Computed values

LaRhSb2 (space group P4/nmm), (101) facet, 12.0 Å film | HSE06 | density of states within about 0.2 eV of the Fermi energy 0.391 states/eV per atom
BaGa2Si2 (space group Cmcm), neutral vacant Ga site, 30-atom cell | r²SCAN+rVV10 | density of states within about 0.4 eV of the Fermi energy 0.236 states/eV per atom
IrRhSiZn (space group F-43m) | r2SCAN | a 5.917 Å
Ag6Ga5Zn (space group C2/m) | PET-OMAD-S (machine-learned potential) | bulk modulus K 90 GPa
LiRaFeF6 (space group P312), (11-20) surface, 8.0 Å film | r²SCAN+rVV10 | IP 7.05 eV
PbSSeSn (space group R3m), neutral vacant Sn site (next to 6 Se), 32-atom cell | PBEsol | mean outward displacement of first-shell atoms from the defect site 0.015 Å | maximum displacement of a host atom from its unrelaxed position 0.117 Å
hexagonal CoS, (10-10) facet, 14.3 Å film | MS-PBEl | density of states within about 0.2 eV of the Fermi energy 0.551 states/eV per atom
Hf4FePt (space group P4/mcc), neutral O interstitial, 24-atom cell, from the pure elements | vdW-DF2 (remark: doubtful: it includes the strain energy of another functional's geometry) | E_f -4.38 eV
zircon-type LuO4V (space group I4_1/amd) | PBEsol+DMFT | maximum long-time d-shell magnetic moment in the paramagnetic phase 0.035 μB | maximum instantaneous local moment of a d shell 1.476 μB
RbBS2, (11-20) film, about 8 Å thick, with Cs for the outermost Rb | sX-LDA | IP 4.46 eV
Ba4GeTeBr2 (space group P2/m) | SevenNet-l3i5 (machine-learned potential) | E_f -1.54 eV per atom
ZrTiCu (space group I4mm) | PET-OMat-S (machine-learned potential) | V/N 17.4 A^3/atom